First-principles data

Q: What does ωB97X-D3(BJ) give for the vapor-phase ligand metathesis of SnCl₄ with GeH₄ giving SnHCl₃ and GeH₃Cl?
A: The d(Sn–H) of the new bond in the first product is 1.69 angstrom, the Mayer bond order of the new Sn-H bond in the first product is 0.91, the Hirshfeld atomic charge of tin in product 1 is 0.55 e, the r(Ge–Cl) for the bond formed in the second product is 2.15 angstrom, the Mayer bond order (MBO) of the newly formed Ge–Cl bond in the second product is 1.01 and the charge on the germanium centre in the second product by Hirshfeld partitioning is 0.33 e.